CsReCl6 (R-3), (11-20) surface, 9.3 Å film; r²SCAN; electron affinity: 6.36 eV
potassium iron silver fluoride (KFeAgF6) (C2), (1 0 0) surface, 8.8 Å thin film; GGA-PBEsol (remark: doubtful: the cells may be in different spin or electronic states, so their differences needn't come from the stated change); electron affinity: 6.54 eV
Cd5S3SeTe (Imm2), (0 1 0) surface, 6.4 Å thin film; r²SCAN; electron affinity: 3.99 eV
InAlPSb (Cc), (010) surface, 17.0 Å film; r²SCAN; electron affinity: 3.95 eV
AsBr6KLi2 (R-3), (11-20) surface, 6.7 Å thin film; PBEsol+D3; electron affinity: 4.04 eV
intermetallic Li4BaBi2 (R-3m), (10-10) surface, 5.6 Å thin film; r²SCAN (remark: doubtful: the cells may differ in a second way, such as a distortion that only some of them made, so their differences needn't come from the stated change); electron affinity: 2.34 eV
lead tin sulfide (Pb5SnS6) (C2/m), (0 1 0) surface, 12.5 Å thin film; HSE06; electron affinity: 3.00 eV
AsBa2MgSb (Cmc2_1), (1 0 0) surface, 9.5 Å thin film; BLYP; electron affinity: 1.91 eV
Se3TeW2, S_Se center (site 1 of 3) in a sheet, dopant: S, 8.33%; GGA-PBEsol (remark: doubtful); electron affinity: 5.00 eV
cesium ruthenium chloride (Cs2RuCl6) (Fm-3m), (1 1 0) surface, 14.3 Å thin film; HISS; electron affinity: 5.21 eV
yttrium copper sulfide (YCuS2) (P3m1), (11-20) surface, 7.7 Å thin film; HSE06; electron affinity: 2.50 eV
Pb3S2Se3Sn2 (R3m), (11-20) surface, 6.3 Å thin film; r²SCAN (remark: doubtful: the cells may differ in a second way, such as a distortion that only some of them made, so their differences needn't come from the stated change); electron affinity: 3.84 eV
tin mercury selenide (SnHgSe2) (R3m), freestanding sheet, 2 monolayers; HSE06 (remark: doubtful); electron affinity: 4.16 eV
hafnium telluride (HfTe5) (Cm), freestanding sheet, 3 monolayers; HSE06+D3 (remark: doubtful); electron affinity: 4.26 eV
cesium lead fluoride (Cs2PbF6) (P-3m1), (11-20) surface, 12.8 Å thin film; LDA; electron affinity: 4.80 eV
As3In5P2 (C2), (1 0 0) surface, 4.7 Å thin film; r²SCAN; electron affinity: 4.37 eV
lanthanum zinc titanium oxide (La2ZnTiO6) (P2_1/c), (0 1 0) surface, 8.4 Å thin film; BEEF-vdW; electron affinity: 3.01 eV
Sr2Au2PAs (P-6m2), (11-20) surface, 8.8 Å film; sX-LDA; electron affinity: 3.27 eV
Ag2HgSe3SiTe (Cm), (0 1 0) surface, 12.5 Å thin film; HISS+SOC; electron affinity: 4.45 eV
strontium gold phosphide (SrAuP) (P2_13), (0 0 1) surface, 9.8 Å thin film; r²SCAN+D4; electron affinity: 3.47 eV
As4Ga5Sb (I-4m2), (1 0 0) surface, 8.1 Å thin film; LDA; electron affinity: 4.09 eV
magnesium manganese fluoride (MgMnF4) (C2/c), (0 0 1) surface, 3.6 Å thin film; HSE06; electron affinity: 2.34 eV
intermetallic Sr2Sn (Pnma), (0 0 1) surface, 15.0 Å thin film; r²SCAN; electron affinity: 2.24 eV
C4SiTa2Zr (P3m1), (11-20) surface, 6.7 Å thin film; HSE06 (remark: doubtful: this k-mesh is coarse for a metal); electron affinity: 3.31 eV
Cl2CsCu2I (P2_1/m), (1 0 0) surface, 7.1 Å thin film; GGA-PBEsol; electron affinity: 2.24 eV
rubidium europium sulfide (RbEuS2) (R-3m), (11-20) surface, 8.3 Å thin film; HSE06; electron affinity: 3.74 eV
tungsten molybdenum sulfide (WMoS4), freestanding sheet; LDA; electron affinity: 4.31 eV
rubidium nickel hydride (Rb2NiH4), (100) thin film, film thickness ~9 Å, plane indexed on the ordered lattice, Cl replacing the outermost H atoms; HSE06; electron affinity: 3.30 eV
CuSScSe (C2/m), (0 0 1) surface, 11.7 Å thin film; HSEsol; electron affinity: 3.53 eV
magnesium zinc selenide (MgZnSe2) (I-42d), (1 1 0) surface, 4.1 Å thin film; OFR2; electron affinity: 3.18 eV
magnesium cadmium zinc oxide (Mg2CdZnO4) (P3m1), (11-20) surface, 8.3 Å thin film; LDA; electron affinity: 4.42 eV
strontium magnesium sulfide (Sr2MgS3) (P-3m1), (10-10) surface, 3.5 Å thin film; TASK; electron affinity: 0.95 eV